Calculated properties

r²SCAN ΔSCF on r²SCAN+rVV10 geometries gives a surface Hf atom (bonded to 5 O, and to O of the adsorbate; 2.4 Å below the adsorbate-free surface's top heavy atom) beside reacted HCHO (turned into CH3O2 (with OH from the slab, on Hf)) on amorphous HfO2 with 6.7 OH per nm² (coverage 0.84 per nm²) (remark: its lab check passed, but had no case like this; one small patch, and a learned potential made the glass; its calibration, in a metal, may not carry over; other products may be lower; less sure for a transition metal in a compound) an E_B(Hf 4f7/2) (adsorbate-free surface E_vac = 0, calibrated to one experimental line) of 20.90 eV.
PBEsol ΔSCF on r²SCAN+rVV10 geometries gives a Hf atom (in C5H5Hf; bonded to 5 C, and to 3 O of the surface) of the adsorbed product of the step O-H* + (O)2Hf(C5H5)(NMe2)* → (O)3Hf(C5H5)* + HNMe2 (earlier: HfCp(NMe2)3 binds at O-H and loses NMe2 as HNMe2, then the grafted group loses NMe2 as HNMe2 to another O-H) on amorphous SiO2 with 4.1 OH groups/nm² (coverage 0.69 per nm²) (remark: its lab check passed, but had no case like this; one small patch, and a learned potential made the glass; the surface is metastable, as it has a lower form; its calibration, in a metal, may not carry over; the product may have lower forms; less sure for a transition metal in a compound) an E_B(Hf 4f7/2) (adsorbate-free surface E_vac = 0, calibrated to one experimental line) of 22.42 eV.